First-principles data

Formula  Space group  Method  Calculated energy band gap [eV]  experiment
TiNb3Sn2C2  P3m1, trigonal  r2SCAN meta-GGA  0.00  -
melilite-type K2CoV2O7  -  r²SCAN+U  2.74  -
K3In2Te4  P1, triclinic  HSE06 hybrid DFT  1.73  -
CaGeF6  R-3, rhombohedral  HSE06 hybrid DFT  8.99  -
alpha-LaB3O6  -  DD-RSH-CAM with spin-orbit coupling  9.63  -
ullmannite-type BiIrSe  -  r2SCAN meta-GGA  0.80  -
K2ZnTiO4  Pca2_1, orthorhombic  HSE06 hybrid DFT  5.44  -
Ca2Ge3O8  C2/m  HSE06 hybrid DFT  5.02  -
La4N3S  R-3m, rhombohedral  HSE06 hybrid DFT  0.00  -
ordered LiCd0.5Zn0.5P  R3m, rhombohedral  HSE06 hybrid DFT  1.81  -
BaWN3  P2_1/c, monoclinic  DD-r²SCANH with spin-orbit coupling  2.48  -
ScGaO3  C2/m, monoclinic  DFT (PBEsol)  3.46  -
LuY15Ag16Se32  P1, triclinic  HSE06 hybrid DFT  2.09  -
LiBaN  P4_2/mmc, tetragonal  r2SCAN meta-GGA  0.00  -
Cu2NiTeO6  I2_12_12_1, orthorhombic  r²SCAN+U  0.97  -
ordered Zr0.5Ti0.5N  P4/mmm, tetragonal  r2SCAN meta-GGA  0.00  -
SrSiTeO6  P312, trigonal  HSE06+D3  5.73  -
Ba5Sb2O2  P4/mmm  HSE06 hybrid DFT  0.89  -
K2Ag2SnSe4  P2/c, monoclinic  DD-RSH-CAM with spin-orbit coupling  2.31  K2Ag2SnSe4 (monoclinic): band gap 1.8 eV (single crystal)
Cr3Al2B4  Immm, orthorhombic  r2SCAN meta-GGA  0.00  -
Na5YO4  Pbca, orthorhombic  HSE06 hybrid DFT  3.89  -
Hf2Cu2Ga3  I4/mmm, tetragonal  r2SCAN meta-GGA  0.00  -
Cs3Sr2F7  I4/mmm, tetragonal  HSE06 hybrid DFT  7.88  -
GaSiO3  I4_1/a, tetragonal  HSE06 hybrid DFT  4.38  -